Simulation summary

TiN(111) with a full O layer on the sites of the next N layer and one third of the O terminated by H, versus amorphous SiO$_{2}$ (4.1 OH/nm²), initial uptake of MoCl5 after the inhibitor butylphosphonic acid (100 Pa; a layer with a one-molecule gap in each cell wherever it stays), P$_{prec}$ = 10 Pa; transition-state theory on rev-vdW-DF2//r2SCAN+rVV10 (no better than guessing on published processes) (remark: this method missed its lab check on sticking probabilities; first steps on ideal surfaces, not a film's selectivity; one patch of a glass that a learned potential made; the slab has a lower form; this approach missed its lab check on selectivity; uptake on oxidised TiN is rough); log10 of the uptake rate on oxidised TiN over that on SiO2 (250 °C) 0.9; log10 of the uptake rate on oxidised TiN over that on SiO2 (400 °C) 1.0; log10 of the uptake rate on oxidised TiN over that on SiO2 (550 °C) 1.0